Relaxed structures from a DFT study of the reaction OH* + N2H4 → NHNH2* + H2O (surface group's replacement) on hydroxylated bixbyite Y2O3(111), with 3.1 bridging OH per nm²

They can include metastable forms, forms that only their symmetry keeps from distorting, and reference structures, such as a clean host or a free molecule. Many lattices were held, and may come from another functional. Learned potentials proposed many of the starting structures, and made any amorphous part.

A slab (16 H, 2 N, 78 O and 48 Y atoms), relaxed in r2SCAN+rVV10 with the first 49 atoms held:
144
Lattice="14.9658 0 0 -7.4829 12.9608 0 0 0 25" pbc="T T F"
H -1.825 3.313 6.002
H 5.525 9.718 6.001
H -3.696 12.884 6
H 0.259 6.599 6.153
H -1.896 9.438 6.152
H 1.63 9.884 6.155
O -1.912 3.443 6.949
O 5.454 9.578 6.948
O -3.539 12.894 6.947
O 0.044 6.606 7.089
O -1.782 9.615 7.089
O 1.737 9.692 7.09
O 3.625 6.319 7.573
O -3.821 6.657 7.573
O 0.195 12.936 7.573
O 10.947 0.073 7.771
O 9.253 3.142 7.771
O 2.074 3.438 7.77
O 5.58 3.372 7.772
O 7.615 6.438 7.772
O 9.425 9.44 7.77
Y -1.958 5.546 8.085
Y 3.656 8.487 8.086
Y -1.699 11.879 8.085
Y 3.739 2.058 8.239
Y 7.326 2.067 8.162
Y 11.31 2.204 8.24
Y 9.509 5.306 8.162
Y 5.612 5.577 8.162
Y 7.398 8.688 8.24
Y 1.765 5.472 8.426
Y -0.001 8.637 8.362
Y -3.624 8.691 8.426
Y 1.857 11.748 8.427
Y 0.221 2.395 8.503
Y -5.519 11.567 8.505
Y 5.295 11.95 8.504
O 1.839 0.818 8.775
O 13.334 1.179 8.775
O 7.274 10.954 8.776
O 5.481 0.798 9.087
O 11.531 4.343 9.086
O -0.264 4.528 9.118
O 5.435 7.81 9.087
O 3.69 10.464 9.118
O -3.429 10.92 9.118
O -1.657 7.545 9.301
O 1.773 7.75 9.302
O -0.12 10.617 9.302
O 7.571 2.317 10.31
O 5.71 5.244 10.313
O 9.178 5.41 10.316
O 11.024 1.925 10.481
O 3.643 2.447 10.484
O 7.788 8.58 10.493
O 2.056 5.154 10.644
O 1.978 12.153 10.64
O 0.23 2.145 10.735
O -4.041 8.602 10.653
O -5.739 11.688 10.735
O 5.501 12.085 10.735
Y 2.102 0.946 11.116
Y 13.093 1.342 11.115
Y 7.254 10.667 11.118
Y 5.616 1.345 11.192
Y 10.992 4.187 11.188
Y 5.856 7.419 11.199
Y 0.011 4.318 11.324
Y -3.753 10.787 11.333
Y 3.719 10.806 11.313
Y 7.489 4.325 11.373
Y 9.124 1.215 11.49
Y 3.981 4.444 11.498
Y 1.887 7.291 11.535
Y 9.345 7.297 11.529
Y -2.093 7.686 11.531
Y 0.211 10.935 11.541
O -0.211 6.482 11.901
O 1.959 9.518 11.906
O -1.764 9.909 11.916
O 4.027 0.02 12.015
O 12.931 3.474 12.016
O 5.471 9.468 11.98
O 7.179 0.062 12.198
O 11.326 6.185 12.194
O 3.96 6.706 12.201
O 5.792 3.23 12.406
O 9.277 3.386 12.394
O 7.404 6.326 12.427
O 13.187 0.865 13.356
O 1.648 1.11 13.358
O 7.623 10.989 13.359
O 0.286 4.112 13.529
O -4.081 10.658 13.545
O 3.741 11.147 13.517
O 9.527 0.828 13.593
O 3.45 4.295 13.604
O 9.502 7.83 13.656
O -1.809 7.787 13.831
O 1.652 7.458 13.855
O 0.184 10.642 13.869
Y -0.185 6.234 14.145
Y 2.161 9.657 14.148
Y -1.75 3.15 14.223
Y 5.588 9.882 14.169
Y -1.997 9.998 14.167
Y -3.87 12.901 14.222
Y -7.478 12.957 14.294
Y 3.674 6.443 14.437
Y -3.696 6.554 14.411
Y 0.074 12.9 14.435
Y 9.363 3.034 14.546
Y 11.313 0.147 14.575
Y 1.961 3.085 14.581
Y 5.456 3.332 14.561
Y 7.681 6.562 14.618
Y 9.188 9.716 14.65
O -2.029 5.188 14.908
O 9.456 5.223 14.931
O 3.993 8.592 14.898
O -1.959 12.135 14.895
O 7.348 2.188 14.951
O 5.726 5.494 14.987
O 7.181 8.674 14.988
O 3.816 1.967 15.113
O 11.366 2.305 15.112
O -0.038 2.035 15.575
O 5.735 11.904 15.569
O -5.701 11.994 15.586
O 1.889 5.22 15.709
O -3.726 8.758 15.672
O 2.02 11.991 15.717
H -0.277 2.052 16.507
H 5.802 11.707 16.507
H -5.566 12.196 16.516
H -3.643 8.911 16.618
H 1.79 5.349 16.657
H 1.95 11.85 16.666
H 7.615 8.972 16.767
H 9.737 7.211 17.001
N 8.739 7.391 17.028
N 8.536 8.806 17.198
H 8.347 6.856 17.8
H 8.56 9.073 18.179

A slab (16 H, 2 N, 78 O and 48 Y atoms), relaxed in r2SCAN+rVV10 with the first 49 atoms held:
144
Lattice="14.9658 0 0 -7.4829 12.9608 0 0 0 25" pbc="T T F"
H -1.825 3.313 6.002
H 5.525 9.718 6.001
H -3.696 12.884 6
H 0.259 6.599 6.153
H -1.896 9.438 6.152
H 1.63 9.884 6.155
O -1.912 3.443 6.949
O 5.454 9.578 6.948
O -3.539 12.894 6.947
O 0.044 6.606 7.089
O -1.782 9.615 7.089
O 1.737 9.692 7.09
O 3.625 6.319 7.573
O -3.821 6.657 7.573
O 0.195 12.936 7.573
O 10.947 0.073 7.771
O 9.253 3.142 7.771
O 2.074 3.438 7.77
O 5.58 3.372 7.772
O 7.615 6.438 7.772
O 9.425 9.44 7.77
Y -1.958 5.546 8.085
Y 3.656 8.487 8.086
Y -1.699 11.879 8.085
Y 3.739 2.058 8.239
Y 7.326 2.067 8.162
Y 11.31 2.204 8.24
Y 9.509 5.306 8.162
Y 5.612 5.577 8.162
Y 7.398 8.688 8.24
Y 1.765 5.472 8.426
Y -0.001 8.637 8.362
Y -3.624 8.691 8.426
Y 1.857 11.748 8.427
Y 0.221 2.395 8.503
Y -5.519 11.567 8.505
Y 5.295 11.95 8.504
O 1.839 0.818 8.775
O 13.334 1.179 8.775
O 7.274 10.954 8.776
O 5.481 0.798 9.087
O 11.531 4.343 9.086
O -0.264 4.528 9.118
O 5.435 7.81 9.087
O 3.69 10.464 9.118
O -3.429 10.92 9.118
O -1.657 7.545 9.301
O 1.773 7.75 9.302
O -0.12 10.617 9.302
O 7.567 2.328 10.305
O 5.697 5.245 10.313
O 9.159 5.408 10.308
O 11.027 1.923 10.471
O 3.637 2.442 10.483
O 7.781 8.579 10.488
O 2.003 12.155 10.638
O 0.229 2.15 10.74
O 2.037 5.158 10.65
O -4.054 8.613 10.66
O -5.73 11.672 10.75
O 5.505 12.083 10.734
Y 2.1 0.94 11.119
Y 13.094 1.344 11.11
Y 7.247 10.666 11.098
Y 5.614 1.342 11.193
Y 10.984 4.177 11.174
Y 5.829 7.423 11.191
Y -0.001 4.33 11.336
Y 3.731 10.802 11.327
Y 7.477 4.319 11.364
Y -3.712 10.778 11.356
Y 9.128 1.22 11.475
Y 3.966 4.442 11.494
Y 1.864 7.292 11.544
Y 9.345 7.295 11.514
Y -2.121 7.698 11.549
Y 0.233 10.945 11.523
O -0.243 6.497 11.931
O 1.984 9.511 11.91
O -1.715 9.898 11.878
O 4.023 0.01 12.024
O 12.925 3.471 12.014
O 5.487 9.46 12.013
O 7.196 0.081 12.167
O 11.289 6.16 12.152
O 3.937 6.705 12.199
O 5.782 3.23 12.402
O 9.269 3.396 12.392
O 7.39 6.345 12.405
O 7.596 10.992 13.341
O 13.181 0.869 13.351
O 1.637 1.11 13.355
O 3.768 11.131 13.544
O 9.552 0.844 13.572
O 0.268 4.145 13.55
O 3.433 4.284 13.592
O -4.007 10.611 13.626
O 9.514 7.842 13.667
O -1.956 7.782 13.845
O 0.263 10.712 13.817
O 1.619 7.462 13.87
Y -1.747 3.14 14.217
Y -0.254 6.281 14.172
Y 2.17 9.649 14.156
Y 5.594 9.855 14.22
Y -1.831 10.045 14.225
Y -3.855 12.898 14.233
Y -0.009 0.018 14.292
Y 3.636 6.423 14.44
Y 11.208 6.433 14.383
Y 0.108 12.938 14.415
Y 9.351 3.032 14.543
Y 9.094 9.786 14.509
Y 11.316 0.149 14.585
Y 1.948 3.093 14.587
Y 5.441 3.325 14.557
Y 7.616 6.563 14.551
O -1.914 12.226 14.838
O 7.348 2.206 14.935
O -2.061 5.158 14.907
O 9.337 5.227 14.937
O 5.697 5.497 14.946
O 4.003 8.565 14.892
O 3.799 1.968 15.118
O 11.36 2.314 15.112
O 7.253 8.669 15.116
O -0.047 2.025 15.577
O 5.746 11.901 15.569
O -5.729 11.987 15.568
O 1.933 5.194 15.739
O 2.03 12.047 15.731
O -1.68 9.307 16.336
H -0.29 2.052 16.507
N -3.872 7.8 16.548
H -2.97 8.376 16.521
H 5.844 11.702 16.504
H -5.614 12.186 16.502
H 1.833 5.339 16.684
N -4.947 8.764 16.707
H 1.948 11.894 16.676
H 9.155 8.257 16.896
H -1.53 9.964 17.022
H -3.818 7.217 17.383
H -4.768 9.351 17.522

A slab (16 H, 2 N, 78 O and 48 Y atoms), relaxed in r2SCAN+rVV10 with the first 49 atoms held:
144
Lattice="14.9658 0 0 -7.4829 12.9608 0 0 0 25" pbc="T T F"
H -1.825 3.313 6.002
H 5.525 9.718 6.001
H -3.696 12.884 6
H 0.259 6.599 6.153
H -1.896 9.438 6.152
H 1.63 9.884 6.155
O -1.912 3.443 6.949
O 5.454 9.578 6.948
O -3.539 12.894 6.947
O 0.044 6.606 7.089
O -1.782 9.615 7.089
O 1.737 9.692 7.09
O 3.625 6.319 7.573
O -3.821 6.657 7.573
O 0.195 12.936 7.573
O 10.947 0.073 7.771
O 9.253 3.142 7.771
O 2.074 3.438 7.77
O 5.58 3.372 7.772
O 7.615 6.438 7.772
O 9.425 9.44 7.77
Y -1.958 5.546 8.085
Y 3.656 8.487 8.086
Y -1.699 11.879 8.085
Y 3.739 2.058 8.239
Y 7.326 2.067 8.162
Y 11.31 2.204 8.24
Y 9.509 5.306 8.162
Y 5.612 5.577 8.162
Y 7.398 8.688 8.24
Y 1.765 5.472 8.426
Y -0.001 8.637 8.362
Y -3.624 8.691 8.426
Y 1.857 11.748 8.427
Y 0.221 2.395 8.503
Y -5.519 11.567 8.505
Y 5.295 11.95 8.504
O 1.839 0.818 8.775
O 13.334 1.179 8.775
O 7.274 10.954 8.776
O 5.481 0.798 9.087
O 11.531 4.343 9.086
O -0.264 4.528 9.118
O 5.435 7.81 9.087
O 3.69 10.464 9.118
O -3.429 10.92 9.118
O -1.657 7.545 9.301
O 1.773 7.75 9.302
O -0.12 10.617 9.302
O 7.57 2.323 10.308
O 5.704 5.245 10.313
O 9.171 5.409 10.312
O 11.023 1.928 10.477
O 3.641 2.444 10.484
O 7.784 8.581 10.489
O 2.053 5.154 10.642
O 1.985 12.156 10.644
O 0.231 2.139 10.736
O -4.041 8.609 10.654
O -5.732 11.678 10.746
O 5.5 12.084 10.734
Y 2.104 0.942 11.115
Y 13.089 1.344 11.111
Y 7.245 10.667 11.106
Y 5.616 1.351 11.19
Y 10.992 4.192 11.186
Y 5.842 7.424 11.192
Y 0.011 4.317 11.323
Y -3.726 10.78 11.347
Y 3.721 10.805 11.326
Y 7.485 4.324 11.365
Y 9.129 1.222 11.484
Y 3.974 4.446 11.497
Y 1.878 7.296 11.537
Y 9.354 7.298 11.515
Y -2.091 7.679 11.538
Y 0.207 10.938 11.543
O -0.211 6.475 11.903
O 1.964 9.521 11.912
O -1.751 9.888 11.918
O 4.034 0.018 12.028
O 12.93 3.473 12.008
O 5.479 9.463 12.006
O 7.18 0.079 12.194
O 11.316 6.185 12.179
O 3.949 6.706 12.197
O 5.787 3.235 12.402
O 9.275 3.401 12.399
O 7.395 6.338 12.408
O 7.597 10.999 13.343
O 13.171 0.872 13.351
O 1.652 1.107 13.356
O 0.281 4.102 13.527
O 3.754 11.141 13.536
O 9.538 0.842 13.585
O 3.437 4.292 13.6
O 9.498 7.845 13.644
O -4.024 10.654 13.593
O -1.801 7.767 13.837
O 0.192 10.684 13.832
O 1.639 7.466 13.855
Y -1.758 3.15 14.217
Y -0.187 6.223 14.154
Y 2.147 9.667 14.158
Y -1.954 9.941 14.227
Y 5.59 9.862 14.213
Y -3.871 12.911 14.226
Y 14.953 0.018 14.284
Y 3.651 6.442 14.433
Y -3.72 6.532 14.427
Y 0.116 12.924 14.416
Y 9.108 9.769 14.543
Y 11.311 0.149 14.591
Y 1.954 3.086 14.584
Y 9.357 3.058 14.553
Y 5.452 3.336 14.556
Y 7.641 6.576 14.559
O 7.351 2.202 14.933
O -2.038 5.176 14.899
O 5.707 5.504 14.944
O 3.989 8.583 14.892
O 9.387 5.26 14.953
O -1.946 12.196 14.993
O 3.813 1.97 15.113
O 11.355 2.316 15.11
O 7.243 8.676 15.079
O -0.049 2.033 15.572
O 5.744 11.908 15.567
O -5.72 12.028 15.554
O 1.866 5.22 15.704
O 2.017 12.019 15.698
N -3.496 8.544 15.876
H -1.45 11.36 16.129
H -0.294 2.047 16.502
H 5.85 11.693 16.498
H -5.642 12.212 16.494
H -2.783 8.284 16.568
N -4.606 9.153 16.613
O -1.041 10.5 16.573
H 1.849 11.806 16.621
H 1.768 5.357 16.651
H -4.288 9.955 17.159
H 9.942 8.5 17.275
H -1.536 10.334 17.38

A slab (16 H, 2 N, 78 O and 48 Y atoms), relaxed in r2SCAN+rVV10 with the first 49 atoms held:
144
Lattice="14.9658 0 0 -7.4829 12.9608 0 0 0 25" pbc="T T F"
H -1.825 3.313 6.002
H 5.525 9.718 6.001
H -3.696 12.884 6
H 0.259 6.599 6.153
H -1.896 9.438 6.152
H 1.63 9.884 6.155
O -1.912 3.443 6.949
O 5.454 9.578 6.948
O -3.539 12.894 6.947
O 0.044 6.606 7.089
O -1.782 9.615 7.089
O 1.737 9.692 7.09
O 3.625 6.319 7.573
O -3.821 6.657 7.573
O 0.195 12.936 7.573
O 10.947 0.073 7.771
O 9.253 3.142 7.771
O 2.074 3.438 7.77
O 5.58 3.372 7.772
O 7.615 6.438 7.772
O 9.425 9.44 7.77
Y -1.958 5.546 8.085
Y 3.656 8.487 8.086
Y -1.699 11.879 8.085
Y 3.739 2.058 8.239
Y 7.326 2.067 8.162
Y 11.31 2.204 8.24
Y 9.509 5.306 8.162
Y 5.612 5.577 8.162
Y 7.398 8.688 8.24
Y 1.765 5.472 8.426
Y -0.001 8.637 8.362
Y -3.624 8.691 8.426
Y 1.857 11.748 8.427
Y 0.221 2.395 8.503
Y -5.519 11.567 8.505
Y 5.295 11.95 8.504
O 1.839 0.818 8.775
O 13.334 1.179 8.775
O 7.274 10.954 8.776
O 5.481 0.798 9.087
O 11.531 4.343 9.086
O -0.264 4.528 9.118
O 5.435 7.81 9.087
O 3.69 10.464 9.118
O -3.429 10.92 9.118
O -1.657 7.545 9.301
O 1.773 7.75 9.302
O -0.12 10.617 9.302
O 7.571 2.322 10.309
O 5.705 5.244 10.312
O 9.172 5.409 10.312
O 11.022 1.926 10.477
O 3.641 2.445 10.482
O 7.784 8.582 10.489
O 2.052 5.152 10.641
O 1.985 12.154 10.646
O 0.229 2.14 10.735
O -4.04 8.61 10.654
O -5.733 11.679 10.745
O 5.5 12.083 10.736
Y 2.102 0.942 11.114
Y 13.09 1.344 11.111
Y 7.249 10.666 11.111
Y 5.613 1.35 11.188
Y 10.993 4.194 11.187
Y 5.842 7.424 11.192
Y 0.008 4.316 11.323
Y -3.727 10.783 11.345
Y 3.724 10.805 11.325
Y 7.485 4.324 11.365
Y 9.13 1.222 11.482
Y 3.975 4.445 11.495
Y 1.877 7.289 11.532
Y 9.354 7.299 11.516
Y -2.093 7.681 11.54
Y 0.21 10.936 11.547
O -0.213 6.474 11.902
O 1.964 9.516 11.905
O -1.747 9.894 11.922
O 4.031 0.022 12.023
O 12.93 3.471 12.008
O 5.479 9.463 12.009
O 7.178 0.074 12.191
O 11.317 6.187 12.178
O 3.949 6.705 12.195
O 5.787 3.234 12.401
O 9.276 3.398 12.398
O 7.393 6.336 12.407
O 13.17 0.869 13.351
O 1.646 1.109 13.353
O 7.6 10.995 13.351
O 0.279 4.103 13.526
O 3.749 11.138 13.54
O 9.534 0.837 13.584
O 3.436 4.292 13.598
O 9.491 7.84 13.641
O -4.031 10.662 13.582
O -1.798 7.771 13.838
O 1.642 7.46 13.852
O 0.207 10.68 13.863
Y 2.16 9.646 14.14
Y -1.759 3.149 14.217
Y -0.191 6.223 14.153
Y -1.968 9.949 14.225
Y 5.6 9.861 14.217
Y -3.877 12.915 14.224
Y 14.955 0.014 14.289
Y 3.655 6.435 14.432
Y -3.724 6.537 14.434
Y 0.101 12.939 14.409
Y 11.312 0.151 14.581
Y 1.951 3.085 14.583
Y 9.357 3.059 14.553
Y 5.449 3.337 14.555
Y 7.642 6.577 14.559
Y 9.126 9.762 14.563
O 7.35 2.204 14.935
O -2.041 5.175 14.893
O 9.385 5.256 14.95
O 5.706 5.503 14.946
O 3.995 8.577 14.892
O -1.951 12.203 14.972
O 3.81 1.975 15.111
O 11.353 2.313 15.111
O 7.246 8.675 15.082
O -0.052 2.036 15.571
O 5.735 11.909 15.569
O -5.719 12.035 15.553
O 1.867 5.22 15.704
N -3.522 8.549 15.846
O 1.995 12.035 15.754
H -1.529 11.33 16.176
H -0.288 2.047 16.503
H -2.746 8.386 16.497
H 5.846 11.697 16.501
H -5.609 12.186 16.496
N -4.582 9.19 16.631
H 1.772 5.352 16.652
O -1.252 10.45 16.65
H 1.991 11.981 16.715
H -0.298 10.532 16.762
H -4.195 9.978 17.152
H 10 8.55 17.326

A slab (16 H, 2 N, 78 O and 48 Y atoms), relaxed in r2SCAN+rVV10 with the first 49 atoms held:
144
Lattice="14.9658 0 0 -7.4829 12.9608 0 0 0 25" pbc="T T F"
H -1.825 3.313 6.002
H 5.525 9.718 6.001
H -3.696 12.884 6
H 0.259 6.599 6.153
H -1.896 9.438 6.152
H 1.63 9.884 6.155
O -1.912 3.443 6.949
O 5.454 9.577 6.948
O -3.539 12.894 6.947
O 0.044 6.606 7.089
O -1.782 9.615 7.089
O 1.737 9.692 7.09
O 3.625 6.319 7.573
O -3.821 6.657 7.573
O 0.195 12.936 7.573
O 10.947 0.073 7.771
O 9.253 3.141 7.771
O 2.074 3.438 7.77
O 5.58 3.372 7.772
O 7.615 6.438 7.772
O 9.425 9.44 7.77
Y -1.958 5.545 8.085
Y 3.656 8.487 8.086
Y -1.699 11.879 8.085
Y 3.739 2.058 8.239
Y 7.326 2.067 8.162
Y 11.31 2.204 8.24
Y 9.509 5.306 8.162
Y 5.612 5.577 8.162
Y 7.398 8.688 8.24
Y 1.765 5.472 8.427
Y -0.001 8.637 8.361
Y -3.624 8.691 8.426
Y 1.857 11.748 8.427
Y 0.221 2.395 8.503
Y -5.519 11.567 8.505
Y 5.295 11.95 8.504
O 1.839 0.818 8.775
O 13.335 1.179 8.775
O 7.274 10.954 8.776
O 5.481 0.798 9.087
O 11.531 4.343 9.086
O -0.263 4.528 9.118
O 5.435 7.81 9.087
O 3.69 10.464 9.118
O -3.429 10.92 9.118
O -1.657 7.545 9.301
O 1.773 7.75 9.302
O -0.12 10.617 9.302
O 7.58 2.309 10.308
O 5.721 5.235 10.303
O 9.178 5.398 10.31
O 11.031 1.928 10.483
O 3.644 2.437 10.475
O 7.784 8.585 10.483
O 2.048 5.146 10.645
O -4.043 8.61 10.644
O 0.229 2.153 10.743
O -5.744 11.688 10.741
O 1.996 12.143 10.652
O 5.498 12.078 10.747
Y 2.099 0.949 11.117
Y 13.096 1.343 11.121
Y 7.246 10.664 11.123
Y 5.623 1.333 11.19
Y 10.998 4.189 11.192
Y 5.851 7.417 11.185
Y 0.008 4.333 11.342
Y -3.749 10.796 11.322
Y 3.725 10.786 11.346
Y 7.492 4.312 11.363
Y 9.135 1.212 11.491
Y 3.984 4.43 11.469
Y 1.886 7.28 11.538
Y 9.347 7.295 11.491
Y -2.107 7.691 11.53
Y 0.233 10.93 11.541
O -0.233 6.505 11.9
O 1.963 9.502 11.927
O -1.756 9.922 11.902
O 4.024 0.024 12.016
O 12.937 3.478 12.027
O 5.487 9.449 12.03
O 7.19 0.059 12.194
O 11.315 6.188 12.192
O 3.973 6.686 12.168
O 5.799 3.217 12.392
O 9.282 3.393 12.401
O 7.398 6.328 12.399
O 13.185 0.868 13.362
O 1.643 1.108 13.362
O 7.61 10.977 13.366
O -4.062 10.665 13.534
O 9.542 0.83 13.588
O 0.285 4.158 13.575
O 3.452 4.26 13.561
O 9.478 7.843 13.597
O 3.749 11.103 13.573
O 1.692 7.383 13.827
O -1.875 7.829 13.844
O 0.192 10.648 13.862
Y -1.982 10.038 14.131
Y -1.752 3.172 14.236
Y -0.234 6.299 14.173
Y 2.137 9.603 14.201
Y 5.605 9.839 14.241
Y -3.874 12.907 14.223
Y 14.962 -0.001 14.299
Y 3.709 6.39 14.394
Y -3.746 6.58 14.426
Y 0.091 12.907 14.435
Y 5.463 3.308 14.545
Y 11.314 0.14 14.586
Y 9.366 3.047 14.554
Y 1.97 3.091 14.584
Y 7.656 6.569 14.55
Y 9.168 9.731 14.579
O 7.359 2.187 14.941
O -2.074 5.211 14.91
O 9.4 5.262 14.943
O 5.743 5.471 14.926
O 4.004 8.536 14.943
O -1.952 12.154 14.89
O 3.816 1.962 15.118
O 11.364 2.314 15.116
O 7.28 8.668 15.119
O -0.039 2.037 15.58
O 5.743 11.896 15.58
O -5.702 11.98 15.579
O -3.896 8.732 15.734
O 2.124 5.165 15.817
O 2.004 12.072 15.75
H 1.998 7.817 16.276
N 0.029 7.616 16.428
H -0.278 2.038 16.512
H -0.785 8.224 16.461
N 1.214 8.436 16.486
H 5.858 11.693 16.513
H -5.573 12.185 16.51
H -3.841 8.748 16.695
H 1.924 11.927 16.697
H 2.176 5.158 16.777
H -0.032 6.991 17.23
H 1.358 8.802 17.425

A slab (16 H, 2 N, 78 O and 48 Y atoms), relaxed in r2SCAN+rVV10 with the first 49 atoms held:
144
Lattice="14.9658 0 0 -7.4829 12.9608 0 0 0 25" pbc="T T F"
H -1.825 3.313 6.002
H 5.525 9.718 6.001
H -3.696 12.884 6
H 0.259 6.599 6.153
H -1.896 9.438 6.152
H 1.63 9.884 6.155
O -1.912 3.443 6.949
O 5.454 9.577 6.948
O -3.539 12.894 6.947
O 0.044 6.606 7.089
O -1.782 9.615 7.089
O 1.737 9.692 7.09
O 3.625 6.319 7.573
O -3.821 6.657 7.573
O 0.195 12.936 7.573
O 10.947 0.073 7.771
O 9.253 3.141 7.771
O 2.074 3.438 7.77
O 5.58 3.372 7.772
O 7.615 6.438 7.772
O 9.425 9.44 7.77
Y -1.958 5.545 8.085
Y 3.656 8.487 8.086
Y -1.699 11.879 8.085
Y 3.739 2.058 8.239
Y 7.326 2.067 8.162
Y 11.31 2.204 8.24
Y 9.509 5.306 8.162
Y 5.612 5.577 8.162
Y 7.398 8.688 8.24
Y 1.765 5.472 8.427
Y -0.001 8.637 8.361
Y -3.624 8.691 8.426
Y 1.857 11.748 8.427
Y 0.221 2.395 8.503
Y -5.519 11.567 8.505
Y 5.295 11.95 8.504
O 1.839 0.818 8.775
O 13.335 1.179 8.775
O 7.274 10.954 8.776
O 5.481 0.798 9.087
O 11.531 4.343 9.086
O -0.263 4.528 9.118
O 5.435 7.81 9.087
O 3.69 10.464 9.118
O -3.429 10.92 9.118
O -1.657 7.545 9.301
O 1.773 7.75 9.302
O -0.12 10.617 9.302
O 7.581 2.303 10.31
O 5.717 5.237 10.304
O 9.173 5.39 10.308
O 11.032 1.925 10.486
O 3.646 2.437 10.475
O 7.778 8.583 10.478
O 2.046 5.149 10.646
O -4.053 8.612 10.638
O 0.233 2.157 10.745
O -5.741 11.689 10.738
O 1.994 12.138 10.653
O 5.503 12.082 10.742
Y 2.103 0.949 11.117
Y 13.099 1.344 11.119
Y 7.252 10.664 11.119
Y 5.624 1.331 11.191
Y 10.996 4.189 11.193
Y 5.838 7.417 11.189
Y 0.015 4.334 11.346
Y -3.748 10.796 11.326
Y 3.736 10.792 11.332
Y 7.489 4.31 11.363
Y 9.136 1.207 11.496
Y 3.982 4.433 11.472
Y 1.88 7.273 11.546
Y 9.334 7.293 11.483
Y -2.128 7.694 11.514
Y 0.229 10.922 11.544
O -0.239 6.516 11.871
O 1.979 9.494 11.931
O -1.757 9.918 11.908
O 4.026 0.021 12.012
O 12.945 3.48 12.026
O 5.493 9.456 12.016
O 7.191 0.046 12.198
O 11.298 6.188 12.182
O 3.955 6.692 12.185
O 5.798 3.216 12.392
O 9.281 3.387 12.402
O 7.385 6.326 12.395
O 13.188 0.871 13.36
O 1.648 1.107 13.36
O 7.617 10.982 13.36
O -4.059 10.661 13.535
O 3.767 11.118 13.547
O 9.54 0.822 13.596
O 0.288 4.19 13.61
O 3.442 4.261 13.551
O 9.455 7.845 13.583
O -1.915 7.82 13.817
O 1.651 7.386 13.903
O 0.201 10.617 13.874
Y -0.309 6.326 14.139
Y -1.753 3.158 14.231
Y 2.185 9.619 14.161
Y 5.627 9.851 14.226
Y -1.987 10.02 14.152
Y -3.868 12.898 14.22
Y 0.003 0 14.299
Y 3.693 6.393 14.438
Y -3.789 6.589 14.421
Y 0.093 12.893 14.437
Y 5.463 3.31 14.545
Y 7.635 6.573 14.549
Y 11.32 0.138 14.586
Y 9.361 3.045 14.555
Y 1.988 3.082 14.595
Y 9.172 9.728 14.59
O 7.357 2.176 14.938
O -2.134 5.189 14.893
O 9.371 5.26 14.935
O 5.73 5.474 14.932
O 4.023 8.549 14.884
O -1.947 12.143 14.88
O 3.831 1.951 15.106
O 11.362 2.307 15.116
O 7.279 8.674 15.118
O -0.04 2.036 15.577
O 5.747 11.899 15.575
O -5.699 11.984 15.576
O -3.928 8.717 15.705
O 2.025 11.992 15.725
O 2.391 4.987 15.998
H -0.262 2.029 16.513
H 5.855 11.689 16.508
H -5.568 12.174 16.51
H 0.899 6.014 16.644
N 0.077 6.641 16.623
H -3.733 8.68 16.646
H 1.956 11.866 16.676
H 2.821 4.834 16.845
H -1.596 5.596 16.785
H 0.371 7.537 16.998
N -1.032 6.171 17.422
H -0.687 5.582 18.175
